Compound, Space group, Method, Remark, Mixing energy relative to Sn5HgSe6 and Pb5HgSe6 in the C2/m structure [meV per atom]
SnPb4HgSe6, C2, PBEsol, doubtful: the cell and its end members may not have kept one structure, 1.671